Computed values

Task: estimate the the study of doping limits (r²SCAN+rVV10, against HSE06's band edges) result for As2GeIn4S (I-4, no. 82).
Answer: Fermi-level limit for hole doping, measured upward from the top of the valence band 0.62 eV and n-type pinning energy below the CBM -0.332 eV